lead manganese oxide (PbMn₂O₆) in P3̄1m, (112̄0) surface plane, 4.9 Å film
functional: LDA
remark: not the ground state
magnetic moment: 0.38 μB/atom